| Crystal | Symmetry | System | Method | E$_f$ [eV] |
|---|---|---|---|---|
| cubic PdInSb | F$\bar{4}$3m | neutral Sb-site vacancy, at the Sb-rich extreme | r²SCAN | 0.95 |
| B2 PdCu | Pm$\bar{3}$m | neutral Pd-site vacancy, at the Pd-rich extreme | r²SCAN | 1.35 |
| trigonal LiTmTe$_2$ | P$\bar{3}$m1 | neutral Te-site vacancy, at the Te-rich extreme | r²SCAN+rVV10 | 4.40 |
| Zn3BeTe4 | I-42m | neutral Te vacancy, Te-rich | r²SCAN+rVV10 | 3.51 |
| tetragonal CuZn$_2$GaTe$_4$ | I$\bar{4}$2m | neutral Zn-site vacancy, at the Zn-rich extreme | r²SCAN | 1.74 |
| rhombohedral Y$_3$HfN$_4$ | R$\bar{3}$m | neutral N-site vacancy, at the N-rich extreme | r²SCAN | 4.37 |
| monoclinic Sr$_2$PdCu | P2$_1$/m | neutral Sr-site vacancy, at the Sr-rich extreme | r²SCAN+rVV10 | 2.21 |
| Rh2CrSn | I4/mmm | neutral Cr vacancy, Cr-rich | r²SCAN | 1.29 |
| trigonal Mg$_2$In$_2$Se$_5$ | P$\bar{3}$m1 | neutral Se-site vacancy, at the Se-rich extreme | r²SCAN+rVV10 | 1.61 |
| MgHf3N | Cmcm | neutral N vacancy, N-rich | r²SCAN | 4.48 |
| orthorhombic InGaN$_2$ | Pmc2$_1$ | neutral N-site vacancy, at the N-rich extreme | r²SCAN | 1.51 |
| In3AlSb4 | P-43m | neutral Al vacancy, Al-rich | r²SCAN+rVV10 | 2.57 |
| monoclinic GaRuO$_4$ | P2/c | neutral O-site vacancy, at the O-rich extreme | r²SCAN | 3.02 |
| monoclinic AgCdInSe$_3$ | Cm | neutral Ag-site vacancy, at the Ag-rich extreme | r²SCAN+rVV10 | 0.52 |
| Ca2Sn3O8 | C2/m | neutral O vacancy, O-rich | r²SCAN | 4.30 |
| orthorhombic IrIn$_3$ | Pnma | neutral In-site vacancy, at the In-rich extreme | r²SCAN | 1.12 |